First-principles data

compound & space group & case & functional & remark & result \\
\hline
Sn3SiGe2O12 & P2 & - & DFT (r2SCAN) & - & average bond length from Si to its 4 closest atoms 1.624 angstrom; average bond length from Ge to its 4 closest atoms 1.746 angstrom \\
WSSe & Cm & free-standing 2D crystal, 1L & DFT (LDA) & - & cleaving energy 0.28 J/m^2 \\
B2 AlIr & - & Fe(Al), substitution level 1/16 & DFT-PBEsol & doubtful & average DOS within approximately ±0.4 eV of the Fermi level 0.299 states/eV per atom; spin polarization near the Fermi level -29.69 % \\
orthorhombic NiGe & Pnma & - & DFT-PBEsol & - & heat of formation -0.37 eV per atom \\
4Hb-TaSe2 & P6_3/mmc & free-standing 2D crystal, 2-layer stack & DFT-PBE & - & average DOS within approximately ±0.2 eV of the Fermi level 0.660 states/eV per atom \\
Ga-I & - & - & DFT (LDA) & - & average DOS within approximately ±0.2 eV of the Fermi level 0.214 states/eV per atom \\
Mg-Co-Ni compound Mg6CoNi2 & P2 & - & DFT-PBEsol & - & average bond length from Ni to its 10 closest atoms 2.629 angstrom; average bond length from Co to its 10 closest atoms 2.628 angstrom \\
Ti2GaAl & Pmmm & Ta substituting for Ti, under +1% of biaxial strain in the (001) plane ({100} on the underlying tetragonal axes), 25% Ta & DFT-PBE & - & a-axis length 2.853 angstrom; b lattice parameter 4.070 angstrom; c 5.601 angstrom; average bond length at the dopant site (12 nearest neighbors) 2.845 angstrom; relative variation of the volume per atom 0.567 % \\
Pb3S2Se (100) & Imm2 & film thickness 4.3 Å & WC & doubtful: it includes the strain energy of another functional's geometry & γ_surf 0.32 J/m^2 \\
AlGa5PAs5 & Pm & As(Ga)[0] (site 5 of 5), vs. pure elements, 24 atoms/cell & MACE-MPA-0 (machine-learned potential) & - & energy of formation 1.67 eV \\
NbMo3S8 & Pmm2 & Bi substituting for Mo (site 1 of 3), 1 in 6 & DFT (LDA) & doubtful: it includes the strain energy of another functional's geometry & substitution energy 6.17 eV \\
Pb3CdTe4 & R-3m & (11-20) surface, 11.2 Å film & DFT-PBE & - & ionisation energy 4.31 eV \\